Task: estimate the r2SCAN shifted to the HSE06 gap result for Sn(SeO3)2 [P21/c].
Answer: refractive index (589 nm, 8° from c) 1.77, index of refraction along b at a wavelength of 589 nm 1.91 and RI at 589 nm (almost normal to the bc plane) 1.92